Crystal; System; Method; Remark; Result
gas-phase reaction BCl2(NSi2H6) → BCl2 + NSi2H6; NSi2H6: disilylamido; a collision-limit estimate on PBE0-D3(BJ); not checked against measurements; "upper limit of log10 k∞ (k∞ in s⁻¹) at 200 °C -40.3; upper limit of log10 k∞ (k∞ in s⁻¹) at 300 °C -29.8; upper limit of log10 k∞ (k∞ in s⁻¹) at 400 °C -22.4"
CH3CH(CH2)NC(CH3)O + O → CH3CH(CH)NC(CH3)O + OH reaction with all species adsorbed on Co(0001); -; optB88-vdW//rev-vdW-DF2; the same calculation in rev-vdW-DF2 missed its lab check; ΔE‡ from the separately adsorbed reactants 1.15 eV
gallium(III) nitride (GaN); H_i–Al_Ga pair, charge -1, Cs symmetry, local vibrational mode: the 3rd highest of 6; r²SCAN; -; "ω_harm 1284 cm^-1; harmonic LVM frequency ω after D-for-H substitution at the defect 940 cm^-1"
α-cristobalite SiO2(101) slab with a single-silanol surface coverage of 4.9 per nm²; ordered monolayer of the aminosilane C15H36N2Si (O-H* + R-SiMe2(NMe2) → O-SiMe2R* + HNMe2, R = 11-aminoundecyl), molecular coverage 2.45 nm⁻², 2 per periodic cell; optB88-vdW on rev-vdW-DF2 geometries; "this kind of calculation missed its lab check; such changes were mostly too negative"; ΔΦ (vacuum level shift, no band bending) -1.52 eV
appearance of F⁺ from gaseous CHF2CF2 under electron impact (co-products: CHF2CF + 2 e⁻); parent molecule: 1,1,2,2-tetrafluoroethyl radical; ωB97M-V//ωB97X-D3(BJ); not checked against measurements; thermodynamic energy threshold E_thr at 0 K 22.14 eV
CH3NH2 adsorbed on Cu(111); -; detailed balance with unit sticking on optB88-vdW//rev-vdW-DF2; the same calculation in rev-vdW-DF2 missed its lab check on binding energies; "base-10 logarithm of the desorption rate constant in s⁻¹ at 200 °C 8.0; base-10 logarithm of the desorption rate constant in s⁻¹ at 300 °C 9.4; base-10 logarithm of the desorption rate constant in s⁻¹ at 400 °C 10.3"
gas-phase dissociation Rh(Me-amd)(CO)2 → Rh(Me-amd)(CO) + CO; Me-amd: N,N'-dimethylacetamidinato; PBE0-D3(BJ)//ωB97X-D3(BJ); not checked against measurements; bond dissociation energy (BDE) at 0 K 2.30 eV
clean (001) surface of C54-type TiSi2; "reaction [C2H5O]* + MoO2Cl2 → Cl* + [C2H5O]MoO2Cl at a full inhibitor layer of ethanol (bound by EtOH → C2H5O* + H*; 5.1 per nm²), A = 1.57 nm², P = 10 Pa"; transition-state theory on rev-vdW-DF2//r2SCAN+rVV10; "not checked against measurements; from a constrained structure, not a true saddle; other bonds change too; the slab has a lower form; the top may be a constrained point on the way into the layer; with estimated vibrations"; log kb (base 10, backward reaction, s⁻¹) at 400 °C 8.8